Computed values

crystal & theory & remark & result \\
\hline
gas-phase reaction SiH3OCH(CH3)2 → SiH3OCHCH3 + CH3 & rev-vdW-DF2//PBE0-D3(BJ) & not checked against measurements & enthalpy change for the reaction at 298 K 350.3 kJ mol⁻¹ \\
gas-phase reaction Pt(CH3)2(CO)2 → Pt(CO)2 + C2H6 & r2SCAN-D4//PBE0-D3(BJ) & not checked against measurements & enthalpy change for the reaction at 298 K 4.8 kJ mol⁻¹ \\
gas-phase addition of BH$_3$ to OsO$_4$ to form OsH(O)$_3$(BH$_2$O) & PW6B95-D3(BJ)//ωB97X-D3(BJ) & not checked against measurements & molar reaction enthalpy Δ$_r$H at T = 298 K -75.9 kJ mol⁻¹ \\
vapor-phase abstraction reaction of SiH$_2$Cl$_2$ with hydrogen atoms producing SiH$_2$Cl and HCl & CCSD(T)//ωB97X-D3(BJ) & - & molar reaction enthalpy Δ$_r$H at T = 298 K 30.2 kJ mol⁻¹ \\